Calculated properties

When hexagonal AuIn2 [P6_3/mmc, No. 194] is calculated with LDA, the calculated band gap is 0.00 eV. As measured, AuIn2 (Fm-3m) has a band gap of 0 eV (a metal, no gap).
We ran HISS on tetragonal CoCu3 [I4/mmm, No. 139] and found that its calculated band gap is 0.00 eV.
When orthorhombic TaWRh4Ni2 [Amm2, No. 38] (m/n superlattice, m = 1, n = 1) is calculated with HSE06, the calculated band gap is 0.00 eV.
When monoclinic Al2SeSBr2 [Pm, No. 6] is calculated with evGW0@r²SCAN, the calculated band gap is 4.72 eV.
We ran r2SCAN on cubic BaTaO3 [Pm-3m, No. 221] and found that its calculated band gap is 0.00 eV.
We ran LAK on Ni2Pd2Si [Cmmm] (1 + 1 superlattice) and found that its calculated band gap is 0.00 eV.
When monoclinic ordered Zr0.5Ti0.5Te2 [C2/m, No. 12] is calculated with r²SCAN+D3(BJ), the calculated band gap is 0.00 eV.
We ran HSE06 on trigonal TiMoSe2Te2 [P3m1, No. 156] and found that its calculated band gap is 0.00 eV.